{"formula": "cubic Ag(100)/monoclinic PrCuS2(011) junction", "xc": "r²SCAN+rVV10", "remark": "this method failed a lab check: work of separation", "work of separation [J/m²]": 1.07}
{"formula": "Pt(001) in contact with SrO(001)", "xc": "r²SCAN+rVV10", "spacing [Å]": 2.48}
{"formula": "P-4m2 InGaSb2(001) [zincblende (100)] on R-3m Ca2AsI(10-14)", "xc": "r²SCAN+rVV10", "work of separation [J/m²]": 0.924, "shortest distance across [Å]": 2.72, "interface dipole [eV]": 1.19}
{"formula": "orthorhombic GeAsSe(001) on top of orthorhombic CsO(010)", "xc": "r²SCAN+rVV10 with HSE06 band edges", "valence offset (film less substrate) [eV]": -1.13, "conduction offset (film less substrate) [eV]": -2.08}
{"formula": "P63/mmc Ru(0001) on R-3 SbI3(0001)", "xc": "r²SCAN+rVV10 with HSE06 band edges", "remark": "this method failed a lab check: a barrier's change between two metals on one substrate", "electron barrier [eV]": 0.481, "hole barrier [eV]": 1.71}
{"formula": "rhombohedral PtCoO2(0001)/rhombohedral Y6WO12(10-11) junction", "xc": "r²SCAN+rVV10", "shortest distance across [Å]": 2.04, "interface dipole [eV]": 3.30}
{"formula": "WSe2/MoTeS bilayer", "xc": "r²SCAN+rVV10 with HSE06 band edges", "remark": "this method failed a lab check: barrier for holes", "hole barrier from the lower sheet into the upper [eV]": -0.946}
{"formula": "cubic TaC(100)/tetragonal CoF2(110) junction", "xc": "r²SCAN+rVV10", "remark": "this method failed a lab check: work of separation", "work of separation [J/m²]": 1.18}
{"formula": "Sr2Nb2O7", "sg": "Fd-3m", "xc": "r²SCAN", "bulk modulus [GPa]": 158}
{"formula": "I4/mmm La2O2Te(101) on I41/amd YPO4(100)", "xc": "r²SCAN+rVV10 with HSE06 band edges", "valence offset (film less substrate) [eV]": 4.39, "conduction offset (film less substrate) [eV]": -0.867}
{"formula": "Mo3Zr gate electrode on Al2O3", "xc": "r²SCAN", "remark": "a learned potential made the glass", "work function of the parted electrode [eV]": 3.57, "unrelaxed work of separation [J/m²]": 2.66}
{"formula": "Ag(001) in contact with Nb2O5(100)", "xc": "r²SCAN+rVV10 with HSE06 band edges", "electron barrier [eV]": 0.327}